[r2SCAN] Ga at the fcc Al Σ5 (310)[001] symmetric tilt GB, solute at its minimum-energy site, area per solute 1.01 nm²: shortest Ga-Al distance from the solute = 2.54 Å, Bader charge of the Ga solute = -1.19 e, Voronoi volume of the Ga solute = 17.2 Å³
[PBEsol on HSE06 geometries] aluminum nitride (AlN), substitutional Si on the Al site adjacent to substitutional Hf on the Al site, charge -1, spin 1/2, about Cs symmetry, nucleus: N with 1 Si at 1.87 Å and 3 Al at 1.90 to 1.92 Å, 3.95 Å from the atom with the most spin, mean of 2 alike: isotropic ¹⁴N hyperfine coupling a = 12.4 MHz, axial ¹⁴N hyperfine coupling b (A∥ = a + 2b) = 1.08 MHz, quadrupole coupling eQVzz/h of ¹⁴N = 0.97 MHz, net spin on the atom (in its Voronoi cell) = 0.026 electrons
[r2SCAN+rVV10] otherwise H-terminated 4H-SiC(0001), reaction H(g) + Cl* → HCl(g) (abstraction by a radical) at a surface Si atom, neighbouring Si site occupied by H, cell area 0.98 nm² (remark: this method missed its lab check on barriers): activation barrier (from the adsorbed state) = 0.48 eV, transition-state energy (relative to the separated reactants) = 0.46 eV, reverse barrier (from the adsorbed products) = 0.33 eV
[harmonic transition-state theory on r2SCAN+rVV10//rev-vdW-DF2] reaction Ta((CH3)3CN)(N(CH3)2)2(NH2)* → Ta((CH3)3CN)(N(CH3)2)2(NH)* + H* on N-terminated ε-TaN(10-11) (remark: the same calculation in rev-vdW-DF2 missed its lab check on barriers): log10 of the forward rate constant in s⁻¹ (200 °C) = 3.1, log10 of the forward rate constant in s⁻¹ (300 °C) = 4.9, log10 of the forward rate constant in s⁻¹ (400 °C) = 6.1, log10 of the backward rate constant in s⁻¹ (300 °C, per site at unit coverages) = -3.5
[RPBE] Mn at the Rh(111)/Ti(0001) coincidence interface, one solute atom per 1.00 nm², with Ti strained 1.6% and 1.6% to fit a 16:13 surface-cell match at 13.9° rotation (remark: the same calculation in r2SCAN missed its lab check; an idealized interface, with no sites tried inside the Ti; the conductor would break within itself first): Rice-Wang change in the work of separation per solute atom (negative if embrittling) (solute on the Rh fracture surface) = -0.08 eV
[rev-vdW-DF2] reaction cyclo[CH2CH2CH2CHCH2CH2CHCH]* → cod* + H* on Al/Cu-terminated η2-CuAl(001) (axes b < c < a), cod: 1,5-cyclooctadiene: C-H distance in the transition state (breaking bond) = 2.00 Å, magnitude of the transition state's imaginary frequency (rigid slab) = 347 cm-1, net Bader charge on the adsorbate in the transition state = -1.75 e, zero-point correction to the forward barrier = -0.16 eV
[ωB97X-D3(BJ)] transition state of the gas-phase abstraction Nb(N(CH3)2)5 + H → Nb(CH3NCH2)(N(CH3)2)4 + H2, reaction path with spin multiplicity 2: magnitude of the imaginary frequency = 984 cm-1, total Hirshfeld charge on the first reactant's atoms = 0.07 e, net spin population on the first reactant's atoms = 0.46
[RPBE//rev-vdW-DF2] AlH(CH3)2* ⟶ AlH(CH3)* + CH3* on Al/Ir-terminated IrAl(110) with an Cl areal density of 7.8 atoms per nm², A = 1.02 nm² (remark: this method puts whole depositions too far uphill; an adsorbed state may be short-lived; it may split as it lands; the layer rearranges into a higher form than its reference, and a lower one may exist): reaction energy (each species adsorbed separately) = -0.08 eV
[r2SCAN with half a core hole] amorphous In-Ga oxide (In:Ga = 1:2), O atom (neighbours Ga at 1.80 Å (which has 4 O), Ga at 1.85 Å (4 O), In at 2.39 Å (6 O)), defect-free, quenched sample 6, 1 eV broadening, energy scale calibrated to ZnO's measured peak (remark: such values missed their lab check; a learned potential made the glass): onset of the O K-edge absorption (where the cross-section reaches 0.25 Mb) = 532.50 eV, centroid of the O K-edge absorption (over 528 to 548 eV) = 538.72 eV, peak energy of the O K-edge absorption (1st of 4 peaks) = 534.7 eV, peak energy of the O K-edge absorption (2nd of 4 peaks) = 538.2 eV, peak energy of the O K-edge absorption (3rd of 4 peaks) = 541.5 eV, peak energy of the O K-edge absorption (4th of 4 peaks) = 545.0 eV
[r2SCAN] an extra O atom in amorphous Ti42C17N41, in one cell, at the highest saddle of the easiest endless path, with nearby atoms Ti 1.85, Ti 2.02, Ti 2.12 Å away (remark: a learned potential made the glass; no mode is imaginary here, as the unstable one also moves the host): vibrational frequency of O in the fixed host (lowest of three modes) = 196 cm⁻¹, vibrational frequency of O in the fixed host (middle of three modes) = 482 cm⁻¹, vibrational frequency of O in the fixed host (highest of three modes) = 677 cm⁻¹
[rev-vdW-DF2] clean Cu(100), ordered monolayer of the sulfonic acid C10H5F17O3S (R-SO3H → RSO3* + ½ H2, R = 1H,1H,2H,2H-perfluorodecyl), 2.25 molecules/nm², 1 per cell (remark: this kind of calculation missed its lab check; such changes were mostly too negative): change in work function on coating = -1.05 eV
[HSE06 ΔSCF on r2SCAN+rVV10 geometries] amorphous Ta2O5 surface at a coverage of 4.7 OH per nm², C atom (in C6H15O3Ti; bonded to 3 H and C; one of 4 alike) of the adsorbed product of the step O-Ti(OiPr)3* + H2O → O-Ti(OH)(OiPr)2* + iPrOH (earlier: Ti(OiPr)4 binds at O-H and loses OiPr as iPrOH), θ = 0.79 nm⁻² (remark: not checked against measurements; one small patch, and a learned potential made the glass; the surface is metastable, as it has a lower form; the product may have lower forms): core-level C 1s binding-energy shift (relative to C bonded to 3 H and C in gaseous Ti(OiPr)4) = -1.00 eV
[r2SCAN+rVV10] α-cristobalite SiO2(101) surface with 4.9 single silanol groups per nm², band of the rock of CH3 bonded to In (mixed with the motion of the slab's own bonds; 3 modes per cell) at the reacting site after the step O-SiMe3* + InMe3 → O-InMe2* + SiMe4 (earlier: SiMe3(NMe2) binds at O-H and loses NMe2 as HNMe2), simulation cell of 1.6 nm² (remark: not checked against measurements; the product may have lower forms; less sure, as it couples to atoms that were held): infrared intensity (per cell, field normal to the surface) = 57 km/mol
[LAK on r2SCAN geometries] heavily manganese-doped 3C-SiC (F-43m, doping concentration 1.5×10²¹ cm⁻³, 3.12% C-site substitution), periodic charge-neutral dopants, lattice of the undoped crystal from r2SCAN, site point group m, no spin-orbit coupling (remark: not checked against measurements; another form is close in energy, and other methods may prefer it; the valence band edge is ill-defined): calculated mean energy of the third-lowest minority-spin impurity band in the gap (above the valence band edge) = 1.62 eV, calculated bottom of the third-lowest minority-spin impurity band in the gap (above the valence band edge) = 1.53 eV, calculated top of the third-lowest minority-spin impurity band in the gap (above the valence band edge) = 1.74 eV, filling of the third-lowest minority-spin impurity band in the gap = 100 %, share on Mn of the third-lowest minority-spin impurity band in the gap = 66 %, share on Mn's neighbors of the third-lowest minority-spin impurity band in the gap = 9.0 %
[r2SCAN+rVV10] clean Rh(111), band of the symmetric N-C stretch of CH3 bonded to N (one mode per cell) at the reacting site after the step SiMe3(NMe2) → SiMe3* + NMe2*, simulation cell of 1.0 nm² (remark: such values missed their lab check in r2SCAN+rVV10; the product may have lower forms): harmonic wavenumber = 918 cm-1, harmonic wavenumber with D in place of H = 801 cm-1
[transition-state theory on RPBE with r2SCAN+rVV10's prefactor] Zn monomer at a close-packed step on Mo(110) (remark: the same calculation in r2SCAN+rVV10 missed its lab check on barriers): rate per path of hopping on the terrace (25 °C) = 1.5e+09 s⁻¹, rate per path of hopping on the terrace (100 °C) = 6.3e+09 s⁻¹, rate per path of hopping on the terrace (250 °C) = 3.2e+10 s⁻¹, rate per path of hopping on the terrace (400 °C) = 7.9e+10 s⁻¹